Calculated properties

Task: estimate the HSE06+BSE result for TeSO4 (space group No. 15) (P = 2 GPa).
Answer: binding energy of the lowest zero-momentum exciton 1.925 eV and E_opt (first bright exciton) 2.109 eV

Task: estimate the HSE06+BSE result for Ba2ZnF6 (barium zinc fluoride) (space group No. 139) (-2% (110) biaxial strain).
Answer: binding energy of the lowest zero-momentum exciton 1.526 eV, E_opt (first bright exciton) 7.170 eV and n_BSE(589 nm) 1.629

Q: What does G0W0+BSE give for carbon dioxide (space group No. 136) (P = 4 GPa)?
A: The binding energy of the lowest zero-momentum exciton is 4.259 eV and the n_BSE(589 nm) is 1.572.
When CO2 (solid, Pa-3) at ambient pressure is measured, the refractive index is 1.41 (at 589 nm).

Q: What does HSE06+BSE give for Sr2CaCl6 (strontium calcium chloride) (space group No. 12)?
A: The binding energy of the lowest zero-momentum exciton is 0.683 eV, the E_opt (first bright exciton) is 5.379 eV, the spectral reflectance at 589 nm is 8.325 % and the index of refraction n for 589 nm light is 1.811.

Q: What does HSE06+BSE give for MgHF (space group Cmmm)?
A: The binding energy of the lowest zero-momentum exciton is 0.839 eV and the n_BSE(589 nm) is 1.712.

Task: estimate the G0W0+BSE result for wolframite-type scandium tantalate (space group No. 13) (under uniaxial strain of +1.2% in the [010] direction).
Answer: binding energy of the lowest zero-momentum exciton 0.676 eV, E_opt (first bright exciton) 5.901 eV and n_BSE(589 nm) 2.201

Q: What does HSE06+BSE give for Rb2LaReN4 (rubidium lanthanum rhenium nitride) (space group No. 82) (P = 0.5 GPa) (remark: doubtful)?
A: The binding energy of the lowest zero-momentum exciton is 0.544 eV and the E_opt (first bright exciton) is 2.526 eV.

Q: What does HSE06+BSE give for KIF6 (space group R-3m)?
A: The binding energy of the lowest zero-momentum exciton is 2.365 eV, the E_opt (first bright exciton) is 2.776 eV, the absorption edge at α = 10 μm⁻¹ is 2.668 eV, the spectral reflectance at 589 nm is 7.314 % and the index of refraction n for 589 nm light is 1.741.

Q: What does G0W0+BSE give for POF (space group P21)?
A: The binding energy of the lowest zero-momentum exciton is 1.287 eV, the E_opt (first bright exciton) is 6.142 eV and the n_BSE(589 nm) is 1.680.

Task: estimate the HSE06+BSE result for Fr2AsOF5 (space group I4mm).
Answer: binding energy of the lowest zero-momentum exciton 2.586 eV, E_opt (first bright exciton) 2.670 eV and n_BSE(589 nm) 1.574

Q: What does HSE06+BSE give for C2F6Se (space group P21/m) (at 4.5 GPa)?
A: The binding energy of the lowest zero-momentum exciton is 2.878 eV.

Q: What does HSE06+BSE give for Sr3Nb2O8 (strontium niobium oxide) (space group No. 166)?
A: The binding energy of the lowest zero-momentum exciton is 0.809 eV, the E_opt (first bright exciton) is 5.156 eV and the n_BSE(589 nm) is 1.956.

Q: What does HSE06+BSE give for C6H4FNO2 (space group P1) (at 2 GPa)?
A: The binding energy of the lowest zero-momentum exciton is 2.396 eV and the E_opt (first bright exciton) is 2.951 eV.

Q: What does HSE06+BSE give for Sr2ZrSnO6 (strontium zirconium tin oxide) (space group No. 225)?
A: The binding energy of the lowest zero-momentum exciton is 0.677 eV and the n_BSE(589 nm) is 2.049.